{"compound": "a-InGaZnO (In:Ga:Zn = 4:1:1)", "system": "In atom (bonded to 5 O; 3.91 Å from the defect) at an O vacancy holding one H (charge +1; as H on metal; the missing O was bonded to 3 In and 1 Ga; nearest metals In at 2.2 Å, In at 2.2 Å, In at 2.3 Å, Ga at 2.4 Å and In at 3.1 Å)", "method": "r²SCAN", "remark": "such values missed their lab check, which had only other elements; a learned potential made the glass", "quadrupole coupling C_Q of ¹¹⁵In [MHz]": -81, "field-gradient asymmetry η": 0.32}
{"compound": "am-InGaZnO₄", "system": "In atom (bonded to 5 O; 2.48 Å from the defect) at interstitial H (charge +1; as a hydroxyl; nearest metals Zn at 2.3 Å, In at 2.5 Å, In at 2.6 Å, Ga at 2.8 Å and Zn at 3.0 Å)", "method": "r²SCAN", "remark": "such values missed their lab check, which had only other elements; a learned potential made the glass", "quadrupole coupling C_Q of ¹¹⁵In [MHz]": 276, "field-gradient asymmetry η": 0.20}
{"compound": "am-In₂O₃", "system": "In atom (bonded to 6 O; 3.07 Å from the defect) at interstitial H (charge +1; as a hydroxyl; nearest metals In at 2.6 Å, In at 2.7 Å, In at 2.8 Å, In at 2.9 Å and In at 3.1 Å)", "method": "HSE06 on r2SCAN geometries", "remark": "such values missed their lab check, which had only other elements; a learned potential made the glass", "quadrupole coupling C_Q of ¹¹⁵In [MHz]": -251}
{"compound": "amorphous In-Ga-Zn oxide (In:Ga:Zn = 5:1:6)", "system": "In atom (bonded to 5 O; 3.00 Å from the defect) at interstitial H (charge +1; as a hydroxyl; nearest metals Zn at 2.5 Å, Zn at 2.6 Å, In at 2.7 Å, In at 3.0 Å and Zn at 3.3 Å)", "method": "LAK on r2SCAN geometries", "remark": "such values missed their lab check, which had only other elements; a learned potential made the glass", "quadrupole coupling C_Q of ¹¹⁵In [MHz]": 354}
{"compound": "a-InGaZnO (In:Ga:Zn = 2:1:2)", "system": "In atom (bonded to 5 O; 3.38 Å from the defect) at interstitial H (charge -1; as H on metal; nearest metals In at 1.8 Å, Zn at 1.8 Å, In at 3.0 Å, Zn at 3.1 Å and Zn at 3.2 Å)", "method": "LAK on r2SCAN geometries", "remark": "such values missed their lab check, which had only other elements; a learned potential made the glass; usually not the lowest form at this charge", "quadrupole coupling C_Q of ¹¹⁵In [MHz]": -174}
{"compound": "a-InGaZnO (In:Ga:Zn = 3:1:1)", "system": "In atom (with a share of the trapped electrons; neighbours O at 2.10, 2.13, 2.14 and 2.22 Å; nearest metal In at 3.05 Å; 1.91 Å from the defect) at an O vacancy (charge 0; the missing O was bonded to 3 In; nearest metals In at 1.9 Å, In at 1.9 Å, In at 2.0 Å, Ga at 3.5 Å and In at 3.8 Å)", "method": "LAK on r2SCAN geometries", "remark": "such values missed their lab check, which had only other elements; a learned potential made the glass", "quadrupole coupling C_Q of ¹¹⁵In [MHz]": 267, "field-gradient asymmetry η": 0.41}
{"compound": "amorphous In-Ga-Zn oxide (In:Ga:Zn = 2:1:1)", "system": "In atom (bonded to 5 O; 3.79 Å from the defect) at an O vacancy holding one H (charge +1; as H on metal; the missing O was bonded to 2 Ga and 1 Zn; nearest metals Ga at 1.8 Å, Zn at 1.9 Å, Ga at 2.6 Å, Ga at 2.7 Å and Ga at 3.7 Å)", "method": "LAK on r2SCAN geometries", "remark": "such values missed their lab check, which had only other elements; a learned potential made the glass", "quadrupole coupling C_Q of ¹¹⁵In [MHz]": -357}
{"compound": "In-Ga-O in the amorphous phase (In:Ga at. ratio 3:1)", "system": "In atom (bonded to 6 O; to 5 O without the defect; 2.69 Å from the defect) at interstitial H (charge -1; as a hydroxyl; nearest metals In at 2.7 Å, In at 2.7 Å, In at 2.7 Å, In at 2.8 Å and In at 2.9 Å)", "method": "LAK on r2SCAN geometries", "remark": "such values missed their lab check, which had only other elements; a learned potential made the glass; it may ionize in a larger cell; metals trap two of the electrons, and in HSE06 such forms are almost never as stable as charge +1", "quadrupole coupling C_Q of ¹¹⁵In [MHz]": 101}
{"compound": "a-InGaZnO (In:Ga:Zn = 3:1:2)", "system": "In atom (bonded to 4 O; 3.67 Å from the defect) at an O vacancy (charge 0; the missing O was bonded to 1 In, 1 Ga and 2 Zn; nearest metals In at 1.4 Å, Zn at 1.8 Å, Zn at 2.6 Å, Ga at 3.0 Å and Ga at 3.6 Å)", "method": "HSE06 on r2SCAN geometries", "remark": "such values missed their lab check, which had only other elements; a learned potential made the glass", "quadrupole coupling C_Q of ¹¹⁵In [MHz]": 281}
{"compound": "a-InGaZnO (In:Ga:Zn = 1:1:4)", "system": "In atom (bonded to 6 O; 3.79 Å from the defect) at an O vacancy holding one H (charge -1; as H on metal; the missing O was bonded to 1 In and 3 Zn; nearest metals Zn at 1.6 Å, Zn at 1.8 Å, In at 2.0 Å, Zn at 2.1 Å and Zn at 3.5 Å)", "method": "r²SCAN", "remark": "such values missed their lab check, which had only other elements; a learned potential made the glass; it may ionize in a larger cell; metals trap two of the electrons, and in HSE06 such forms are almost never as stable as charge +1; the sign means little, as η is near 1", "quadrupole coupling C_Q of ¹¹⁵In [MHz]": 119, "field-gradient asymmetry η": 0.97}
{"compound": "amorphous In-Ga-Zn oxide (In:Ga:Zn = 1:3:2)", "system": "In atom (bonded to 6 O; 3.89 Å from the defect) at an O vacancy (charge 0; the missing O was bonded to 1 Ga and 3 Zn; nearest metals Zn at 1.4 Å, Ga at 1.6 Å, Zn at 2.0 Å, Zn at 2.0 Å and Ga at 3.1 Å)", "method": "r²SCAN", "remark": "such values missed their lab check, which had only other elements; a learned potential made the glass; the sign means little, as η is near 1", "quadrupole coupling C_Q of ¹¹⁵In [MHz]": 252, "field-gradient asymmetry η": 0.95}
{"compound": "a-InGaZnO (In:Ga:Zn = 2:2:1)", "system": "In atom (bonded to 6 O at 2.10 to 2.25 Å), defect-free, quenched sample 8", "method": "r2SCAN with semicore states", "remark": "such values missed their lab check, which had only other elements; a learned potential made the glass", "quadrupole coupling C_Q of ¹¹⁵In [MHz]": 144}